Calculations on HfTiCr2Mn2 [Imm2] with DFT-r2SCAN yield a bulk modulus B of 90 GPa.

Calculations on Ag$_4$HfBa [Pmma] with DFT-r2SCAN yield an atomic volume of 25 Å³ per atom.

With r2SCAN+U, we obtain for HoCdMnScO6 [R3] a formation energy per atom of -2.8 eV per atom.

With DFT-HSE06, we obtain for AgCsF$_6$ [R$\bar{3}$] an atomic volume of 19 Å³ per atom.

With DFT-r2SCAN, we obtain for MgB$_2$O$_4$ (magnesium metaborate) [C2/c] a bulk modulus B of 166 GPa.

Calculations on ScFeSe$_3$ [C2/m] with r2SCAN+rVV10 yield a mass density of 5.16 g/cm^3, a ΔE vs. competing phases of 64 meV/atom, a cohesion energy of 4.56 eV per atom and a DOS at E$_F$ of 0.25 per eV per atom.

Calculations on Co$_5$Y$_2$LuCa$_2$C$_5$ [Pmmm] with r2SCAN+DMFT at 600 K with a fixed double counting, paramagnetic yield a paramagnetic DMFT band gap of 0.0 eV.

With r2SCAN+U, we obtain for ScMnF$_7$ [Imma] a bulk modulus B of 28 GPa.

Calculations on Ti$_3$ScMg$_2$S$_8$ [R$\bar{3}$m] (u: 5.3, j: 0.68, double counting: fixed, bands: r2scan, kelvin: 600) with r2SCAN+DMFT at 600 K with U = 5.3 eV, J = 0.68 eV and a fixed double counting, paramagnetic yield a paramagnetic DMFT band gap of 0.0 eV, a largest persistent on-site moment along one axis in the paramagnetic DMFT solution of 0.77 μB and a largest DMFT instantaneous local moment m$_{inst}$ along the spin quantisation axis of 1.53 μB.

Calculations on TiPd3Si3 [P63/mmc] with DFT-r2SCAN yield a mass density of 6.40 g/cm^3, a ΔE vs. competing phases of 313 meV/atom, a cohesion energy of 4.78 eV per atom and a DOS at E$_F$ of 0.41 per eV per atom.

With DFT-r2SCAN, we obtain for ordered Sc$_{0.5}$In$_{0.5}$N [R$\bar{3}$m] an atomic volume of 12 Å³ per atom.

With DFT-r2SCAN, we obtain for Mn$_2$VLa [P4/nmm] a largest atom-resolved magnetic moment of 3.95 μB, a J$_s$ of 0.00 T and a magnitude of the spin polarization at the Fermi level of 0.00 %.

Calculations on CuBiO$_2$ [R$\bar{3}$m] with r2SCAN+rVV10 yield a formation energy per atom of -0.9 eV per atom.

Calculations on the B20 manganese monosilicide (210) surface with DFT-r2SCAN yield a vacuum work function of 4.4 eV.

Calculations on LiFeP2O7 [P21] with r2SCAN+U yield a net spin moment of 0.0 μB per atom.

With DFT-r2SCAN, we obtain for In$_3$Ni$_2$Sc$_4$Si [I4/mmm] an atomic volume of 20 Å³ per atom.